## bare (111)-oriented aluminum surface, C atom (in C6H5CoO; bonded to H, 2 C and Co; one of 5 alike) of the adsorbed product of the step CoCp(CO)2 → Co(C5H5)(CO)* + CO*, coverage 0.91 per nm²
RPBE ΔSCF on r²SCAN+rVV10 geometries results
remark: its lab check passed, but had no case like this; the product may have lower forms; a charge-transfer final state, so the main line may lie higher
C 1s core-level binding energy (CLBE, Fermi-level reference, aligned to one measured peak): 284.92 eV

## bare (111)-oriented rhodium surface, C atom (in C4CrO4; bonded to O and Cr, and to Rh of the surface; C-O 1.17 Å, C-Cr 2.02 Å, C-surface Rh 2.03 Å) of reacted Cr(CO)6 (split into C4CrO4 (on Rh) and 2 × CO (on Rh)), coverage 1.01 per nm²
RPBE ΔSCF on r²SCAN+rVV10 geometries results
remark: its lab check passed, but had no case like this; other products may be lower
C 1s core-level binding energy (CLBE, Fermi-level reference, aligned to one measured peak): 284.97 eV

## hydroxylated hexagonal La2O3(0001), with 10.0 OH per nm², C atom (in C7H12HfNO; bonded to H, 2 C and Hf; one of 5 alike) of the adsorbed product of the step O-Hf(C5H5)(NMe2)2* + H2O → O-Hf(C5H5)(NMe2)(OH)* + HNMe2 (earlier: HfCp(NMe2)3 binds at O-H and loses NMe2 as HNMe2), coverage 0.83 per nm²
PBEsol ΔSCF on r²SCAN+rVV10 geometries results
remark: its lab check passed, but had no case like this; one of several forms of this termination; the surface is metastable, as it has a lower form; the product may have lower forms; a little less sure, as it converged slowly
C 1s core-level binding energy (CLBE, from the surface's pre-adsorption vacuum level, aligned to one measured peak): 288.42 eV

## (101)-oriented α-cristobalite SiO2 with a single-silanol surface concentration of 4.9 × 10¹⁴ cm⁻², C atom (in C2H6GaO3; bonded to 3 H and Ga) of the adsorbed product of the step O-GaMe2* + O3 → O-GaMe(OOOMe)* (earlier: GaMe3 binds at O-H and loses Me as CH4), coverage 0.61 per nm²
PBEsol ΔSCF on r²SCAN+rVV10 geometries results
remark: its lab check passed, but had no case like this; the product may have lower forms
C 1s core-level binding energy (CLBE, from the surface's pre-adsorption vacuum level, aligned to one measured peak): 289.88 eV

## bare Si(100) slab with p(2×2) dimer buckling, C atom (in C5H5; bonded to H and 2 C, and to Si of the surface; one of 2 alike) of the adsorbed product of the step MgCp2 → Mg(C5H5)* + C5H5*, coverage 0.85 per nm²
PBEsol ΔSCF on r²SCAN+rVV10 geometries results
remark: its lab check passed, but had no case like this; the product may have lower forms; less sure, as electrons probably drifted into a level that the hole pulls down
C 1s core-level binding energy (CLBE, from the surface's pre-adsorption vacuum level, aligned to one measured peak): 289.95 eV

## W(110) surface with a 1/2 ML (2×1) oxygen overlayer in threefold sites, C atom (in CO; bonded to O, and to 3 W of the surface) of reacted Mo(CO)6 (split into C5MoO5 (on O) and CO (on W)), coverage 0.88 per nm²
r²SCAN ΔSCF on r²SCAN+rVV10 geometries results
remark: its lab check passed, but had no case like this; other products may be lower
C 1s core-level binding energy (CLBE, Fermi-level reference, aligned to one measured peak): 285.14 eV

## a-HfO2 with F coverage of 6.7 nm⁻², C atom (bonded to O and 2 C; one of 2 alike) of intact adsorbed acetylacetone (enol), coverage 0.84 per nm²
r²SCAN ΔSCF on r²SCAN+rVV10 geometries results
remark: its lab check passed, but had no case like this; one small patch, and a learned potential made the glass; the surface is metastable, as it has a lower form; less sure, as electrons probably drifted into a level that the hole pulls down
C 1s core-level binding energy (CLBE, from the surface's pre-adsorption vacuum level, aligned to one measured peak): 293.61 eV

## bare Co(0001), C atom (in CH3; bonded to 3 H, and to 3 Co of the surface) of the adsorbed product of the step GaMe3 → GaMe2* + Me*, coverage 1.19 per nm²
PBEsol ΔSCF on r²SCAN+rVV10 geometries results
remark: its lab check passed, but had no case like this; the product may have lower forms
C 1s core-level binding energy (CLBE, Fermi-level reference, aligned to one measured peak): 283.93 eV

## amorphous Al2O3 surface at a coverage of 7.2 OH per nm², C atom (in a molecule with no bond to the surface; bonded to 3 H and C; one of 3 alike) of intact adsorbed (2,4-dimethylpentadienyl)(ethylcyclopentadienyl)ruthenium, coverage 0.90 per nm²
HSE06 ΔSCF on r²SCAN+rVV10 geometries results
remark: its lab check passed, but had no case like this; one small patch, and a learned potential made the glass; the surface is metastable, as it has a lower form
C 1s core-level binding energy (CLBE, from the surface's pre-adsorption vacuum level, aligned to one measured peak): 289.80 eV

## clean Cu2O(111), C atom (bonded to H, 2 C and Ru; one of 6 alike) of intact adsorbed Ru(EtCp)2, coverage 0.81 per nm²
HSE06 ΔSCF on r²SCAN+rVV10 geometries results
remark: its lab check passed, but had no case like this; another termination may be more stable; the surface is metastable, as it has a lower form
C 1s core-level binding energy (CLBE, from the surface's pre-adsorption vacuum level, aligned to one measured peak): 290.15 eV

## pristine β-Si3N4(0001), C atom (bonded to F and 2 C, and to N of the surface) of intact adsorbed hexafluorobutadiene, coverage 0.67 per nm²
HSE06 ΔSCF on r²SCAN+rVV10 geometries results
remark: its lab check passed, but had no case like this; the surface is metastable, as it has a lower form; at best metastable, as a reacted form is lower
C 1s core-level binding energy (CLBE, from the surface's pre-adsorption vacuum level, aligned to one measured peak): 295.07 eV

## bare TiN(100), C atom (in C4H12NSi; bonded to 3 H and C; one of 3 alike) of the adsorbed product of the step SiH2(NHtBu)2 → SiH2(NHtBu)* + NHtBu*, coverage 0.86 per nm²
RPBE ΔSCF on r²SCAN+rVV10 geometries results
remark: its lab check passed, but had no case like this; the program warned about the relaxation's electronic state; the product may have lower forms; the hole is probably overscreened in this small cell
C 1s core-level binding energy (CLBE, Fermi-level reference, aligned to one measured peak): 286.22 eV

## AlN(0001) slab with three F adatoms per four first-layer Al atoms, C atom (bonded to 2 H, C and Zn, and to Al of the surface; C-C 1.55 Å, C-Zn 1.98 Å, C-surface Al 2.27 Å) of intact adsorbed ZnEt2, coverage 1.00 per nm²
PBEsol ΔSCF on r²SCAN+rVV10 geometries results
remark: its lab check passed, but had no case like this; the slab has an unscreened polarization field; the slab's own field lowers the top's lines by roughly 0.55 eV against the substrate's; at best metastable, as a reacted form is lower; a bond of the surface opens
C 1s core-level binding energy (CLBE, from the surface's pre-adsorption vacuum level, aligned to one measured peak): 291.06 eV

## bare (0001)-oriented titanium surface, C atom (in CH3O; bonded to 3 H and O) of reacted MeOH (split into CH3O (on Ti) and H (on Ti)), coverage 0.84 per nm²
r²SCAN ΔSCF on r²SCAN+rVV10 geometries results
remark: its lab check passed, but had no case like this; other products may be lower
C 1s core-level binding energy (CLBE, Fermi-level reference, aligned to one measured peak): 286.45 eV

## bare Pt(111), C atom (in C11H10Co2O5; bonded to 2 C and 2 Co) of the adsorbed product of the step CCTBA → CO* + C11H10Co2O5* (CCTBA dissociates at its Co-C bond), coverage 0.94 per nm²
RPBE ΔSCF on r²SCAN+rVV10 geometries results
remark: its lab check passed, but had no case like this; the program warned about the relaxation's electronic state; the product may have lower forms
C 1s core-level binding energy (CLBE, Fermi-level reference, aligned to one measured peak): 283.37 eV

## clean MgO(100), C atom (bonded to N and 3 C; one of 2 alike) of intact adsorbed SiH2(NHtBu)2, coverage 0.71 per nm²
HSE06 ΔSCF on r²SCAN+rVV10 geometries results
remark: its lab check passed, but had no case like this
C 1s core-level binding energy (CLBE, from the surface's pre-adsorption vacuum level, aligned to one measured peak): 290.61 eV